LDA run on Fe4MnPdPt2Ni8 (Fmm2) finished: calculated band gap = 0.00 eV